{"formula": "transition state for F diffusion into Si-terminated ZrSi2(021)", "case": "axes c < a < b, 1.6 F atoms/nm², between its most stable site on the surface and that up to 2.58 Å deep", "xc": "rev-vdW-DF2", "height h of F above the top atoms of the bare surface [Å]": -1.66, "minimum F–Si interatomic distance [Å]": 1.82, "minimum F–Zr interatomic distance [Å]": 2.21, "QTAIM charge of F [e]": -0.92}